Q: What does DFT-r2SCAN give for Ba4MgSi2N6 (Fddd, No. 70)?
A: The highest polar longitudinal frequency is 885 cm-1.

Q: What does r²SCAN+U give for the cobalt aluminum oxide CoAl3O6 (R3, No. 146)?
A: The highest polar longitudinal frequency is 844 cm-1.

Q: What does DFT-r2SCAN give for Rb2Pt(CN)4 (Imma, No. 74)?
A: The highest polar longitudinal frequency is 2182 cm-1.

Task: estimate the r²SCAN+U and HSE06 result for the calcium nickel manganese oxide Ca2NiMnO6 (P312, No. 149).
Answer: highest polar longitudinal frequency 702 cm-1

Task: estimate the r²SCAN+U and HSE06 result for CeB2O4Cl (P-1, No. 2).
Answer: highest polar longitudinal frequency 1570 cm-1

Task: estimate the DFT-r2SCAN result for Y2Cu2O2SeS (P4mm, No. 99).
Answer: highest polar longitudinal frequency 590 cm-1

Q: What does DFT-r2SCAN give for Ag2Hf(PO4)2 (P-3, No. 147)?
A: The highest polar longitudinal frequency is 1219 cm-1.

Q: What does DFT-r2SCAN give for the bismuth gold oxide BiAuO3 (Pbcm, No. 57)?
A: The highest polar longitudinal frequency is 660 cm-1.

Q: What does r²SCAN+U and HSE06 give for FeGaSbO6 (C2/c, No. 15)?
A: The highest polar longitudinal frequency is 738 cm-1.

Task: estimate the r²SCAN+U and HSE06 result for the chromium niobium fluoride CrNbF6 (P-1, No. 2).
Answer: highest polar longitudinal frequency 684 cm-1

Q: What does DFT-r2SCAN give for HfSiO4 (I41/amd)?
A: The highest polar longitudinal frequency is 1110 cm-1.

Task: estimate the DFT-r2SCAN result for alpha-Tb2S3.
Answer: highest polar longitudinal frequency 347 cm-1

Task: estimate the DFT-r2SCAN result for CaZrN2 (R-3m).
Answer: highest polar longitudinal frequency 613 cm-1

Q: What does DFT-r2SCAN give for ScAlCO (P6_3mc, No. 186)?
A: The highest polar longitudinal frequency is 826 cm-1.

Task: estimate the DFT-r2SCAN result for Ca2B2O5 (P2_1/c, No. 14).
Answer: highest polar longitudinal frequency 1503 cm-1

Q: What does DFT-r2SCAN give for the indium tantalum oxide InTa7O19 (P-6c2, No. 188)?
A: The highest polar longitudinal frequency is 996 cm-1.

Task: estimate the r²SCAN and r²SCAN+rVV10 result for ordered BaTe0.25Se0.25S0.5 (P2/m, No. 10).
Answer: highest polar longitudinal frequency 231 cm-1

Task: estimate the r²SCAN and r²SCAN+rVV10 result for BaAgP (P63/mmc).
Answer: highest polar longitudinal frequency 261 cm-1

Q: What does r²SCAN and HSE06 give for the strontium iridium fluoride SrIrF6 (R-3, No. 148)?
A: The highest polar longitudinal frequency is 635 cm-1.

Task: estimate the r²SCAN and r²SCAN+rVV10 result for AgInGeSe4 (I-4, No. 82).
Answer: highest polar longitudinal frequency 291 cm-1

Task: estimate the DFT-r2SCAN result for the barium silver titanium sulfide BaAg2TiS4 (I222, No. 23).
Answer: highest polar longitudinal frequency 440 cm-1

Task: estimate the r²SCAN and r²SCAN+rVV10 result for ordered Ba0.5Ca0.5Te2 (P4/nbm, No. 125).
Answer: highest polar longitudinal frequency 205 cm-1

Task: estimate the r²SCAN and r²SCAN+rVV10 result for r-BS (R-3m).
Answer: highest polar longitudinal frequency 707 cm-1

Q: What does r²SCAN and r²SCAN+rVV10 give for Ge3As2P (C2/m)?
A: The highest polar longitudinal frequency is 374 cm-1.